DFT results

* CsTl$_{2}$NbSe$_{4}$ (space group I$\bar{4}$2m, No. 121): DFT (PBEsol) (remark: doubtful) average electron effective mass 0.99 m_e
* Ga$_{2}$Te$_{5}$ (space group I4/m, No. 87): hybrid DFT (HSE06) average electron effective mass 0.20 m_e
* BaGa2Se4 (space group Cccm), +0.75% biaxial strain in the (010) plane: DFT (PBEsol) average electron effective mass 0.36 m_e
* H$_{4}$Hg$_{2}$N$_{2}$BrCl (space group Pmm2, No. 25), -1.2% (001) biaxial strain: hybrid DFT (HSE06) average electron effective mass 0.49 m_e
* GeHfO$_{3}$ (space group Pm$\bar{3}$m, No. 221): DFT (PBEsol) average electron effective mass 0.27 m_e
* In$_{5}$AlGa$_{2}$PAs$_{7}$ (space group Pm, No. 6), -4.5% biaxial strain in (100), no Poisson relaxation: DFT (PBEsol) (remark: doubtful: the gap is so narrow that the bands may be inverted) average electron effective mass 0.04 m_e
* BiZnPTe (space group R-3m): r²SCAN+D3(BJ) (remark: doubtful) average electron effective mass 0.25 m_e
* tetragonal BiOI: rVV10 average electron effective mass 0.25 m_e
* CuPN2 (space group I-42d), -2.4% uniaxial strain along [001]: mTASK average electron effective mass 0.37 m_e
* CdPb$_{4}$S$_{4}$Se (space group R3m, No. 160): TPSS average electron effective mass 0.17 m_e
* Ag$_{2}$SnSiTe$_{4}$ (space group P1, No. 1): hybrid DFT (HSE06) average electron effective mass 0.31 m_e
* Cd3S2Te (space group Cm), +4.5% biaxial strain in the (001) plane: DFT (r2SCAN) average electron effective mass 0.12 m_e
* B$_{2}$NP (space group Pmn2$_{1}$, No. 31): DFT (r2SCAN) average electron effective mass 0.61 m_e
* Br3F (space group Cmc21), at 4 GPa: rev-vdW-DF2 average electron effective mass 0.35 m_e
* CaLaAgSe$_{3}$ (space group P2$_{1}$/m, No. 11): DFT (PBEsol) average electron effective mass 0.46 m_e
* Te2SeSO8 (space group Cm), under uniaxial strain of -2.4% in the [100] direction, other dimensions fixed: DFT (r2SCAN) average electron effective mass 0.56 m_e
* BaAlBO$_{3}$F$_{2}$ (space group P6$_{3}$/m, No. 176), at 12 GPa: DFT (PBEsol) average electron effective mass 0.92 m_e
* Ca$_{2}$AsI (space group P3m1, No. 156), [0001]–[1$\bar{1}$00] shear strain: +3.38%: DFT (r2SCAN) (remark: doubtful) average electron effective mass 0.77 m_e
* Sr$_{2}$LuBiO$_{6}$ (space group C2/m, No. 12), +0.8% (010) biaxial strain: DFT (r2SCAN) (remark: doubtful) average electron effective mass 0.50 m_e
* SrCu2O2 (space group I41/amd), -2% biaxial strain in the (100) plane: DFT (PBEsol) average electron effective mass 0.38 m_e
* Ag$_{2}$GeS$_{3}$ (space group Cc, No. 9): DFT (r2SCAN) average electron effective mass 0.16 m_e
* SnZrO$_{3}$ (space group P4mm, No. 99), +1% strain along [110], no Poisson relaxation: rSCAN average electron effective mass 0.35 m_e
* Rb$_{4}$BeAsP (space group R3m, No. 160): DFT (PBEsol) average electron effective mass 0.27 m_e
* Pb$_{7}$Se$_{6}$Te (space group R3m, No. 160): DFT (r2SCAN) average electron effective mass 0.43 m_e
* C7H8S (space group P21), +3.6% biaxial strain in the (010) plane, other dimensions held: rVV10 average electron effective mass 1.46 m_e
* TiNiCl6 (space group P-31m): HLE16 (remark: doubtful) average electron effective mass 4.71 m_e
* RbCuGe2 (space group P42/mmc): DFT (PBEsol) (remark: doubtful: it relaxed to a cell whose proportions differ from the given one's by over 8%) average electron effective mass 0.09 m_e
* CFN (space group Pmmn, No. 59): r²SCAN+D3(BJ) average electron effective mass 0.71 m_e
* Na$_{2}$YBiTe$_{4}$ (space group P2/m, No. 10): DFT-LDA (remark: doubtful) average electron effective mass 0.18 m_e
* WMoS$_{3}$Se, 2D slab, in-plane uniaxial ε = -1%, ⊥ shortest lattice translation: HISS average electron effective mass 0.35 m_e
* Ag3AsO3 (space group R3c), -0.75% biaxial strain in the (0001) plane: DFT (PBEsol) average electron effective mass 1.10 m_e
* C$_{4}$H$_{6}$ (space group C2/m, No. 12), -2.25% biaxial strain in (001), no Poisson relaxation: SCC-DFTB+LJ (tight binding) (remark: doubtful) average electron effective mass 3.71 m_e